Simulation summary

Compound, Symmetry, Case, Theory, ⁶⁹Ga quadrupole coupling constant [MHz], N↑ − N↓ in the atom's Voronoi cell [electrons]
wurtzite GaN, -, "nearest-neighbor Ca_Ga–Mn_Ga pair, charge 0, spin 3/2, about Cs symmetry, nucleus: Ga with 4 N at 1.94 to 1.97 Å, 3.14 Å from the atom with the most spin, mean of 2 alike", r2SCAN on HSE06 geometries, 7.51, 0.006
beta-Ga2O3, C2/m, "Be on Ga's site next to Ca on Ga's site, charge -1, spin 1/2, on the Ga site with 4 O at a mean 1.84 Å and the Ga site with 6 O at a mean 2.00 Å, about C1 symmetry, nucleus: Ga with 6 O at 1.92 to 2.08 Å, 4.0 Å from the atom with the most spin", PBEsol on HSE06 geometries, 9.63, 0.001